1. Cl segregated to the Σ3 (112)[1-10] coherent twin STGB in body-centred cubic Mo, substituted for Mo, areal solute concentration 1.37 atoms/nm²: r2SCAN + Landauer transport (remark: this method missed its lab check on pure metals' clean boundaries; may not be converged) excess specific resistance relative to the clean boundary 0.151 fΩ m², RA 0.804 fΩ m², mean electron reflection probability 49.1 %, Landauer conductance divided by cross-sectional area 0.6105 ×10¹⁵ S/m²
2. InGaZnO₄ in #10, O-site Se (SeO), ordered-cation cell, O site, neighbours 1 Ga + 3 In, d_avg = 2.15 Å, M = 0 μB (q = +6), M = 1 μB (q = +5), metastable at q = +6: HISS (remark: it has rearranged away from the named sites; the same atoms are lower as another defect; one charge is never the lowest (negative U); an unsure charge correction; one vibration describes it poorly; the carrier changes its orbital on the way; from an extrapolated curve; such barriers missed their lab check, and real ones can be far lower) height of the crossing point above the initial-state minimum in the configuration coordinate diagram, electron capture at q = +6 0.01 eV, Marcus electron-capture barrier, q = +6 0.01 eV, activation barrier for capture of a hole at charge +5, Marcus model 0.14 eV